DFT results

formula, symmetry, experiment, method, remark, formation energy per atom [eV per atom]
monoclinic Zn2InAlGa2O8, "Cm, no. 8", -, GGA-PBE, -, -1.87
monoclinic In2SbBi, "P2_1/m, no. 11", -, SevenNet-l3i5 (machine-learned potential), -, -0.02
Ca6AsNSb2, Fm-3m, -, GGA-PBE, -, -1.03
Rh4SbAs, R-3m, -, GGA-PBEsol, -, -0.34
rhombohedral MgCdZn3O5, "R3m, no. 160", -, r2SCAN+D4, doubtful: it includes the strain energy of another functional's geometry, -1.80
cubic palladium ditelluride, "Pa-3, no. 205", "PdTe2 (P-3m1): formation enthalpy -75.75 kJ/mol (298.15 K, solution calorimetry)", r2SCAN meta-GGA, doubtful: it includes the strain energy of another functional's geometry, -0.29
trigonal TiMo3CN3, "P3m1, no. 156", -, GGA-PBE, -, -0.51
orthorhombic FeNiB2, "Amm2, no. 38", -, GGA-PBEsol, -, -0.40